Simulation summary

At the r²SCAN+rVV10 level, Ra$_{4}$Mg$_{4}$Sb$_{3}$PH$_{4}$ [No. 156] (remark: doubtful: it includes the strain energy of another functional's geometry) shows an energy of mixing from RaMgPH and RaMgSbH in the P3m1 structure of 5.678 meV/atom.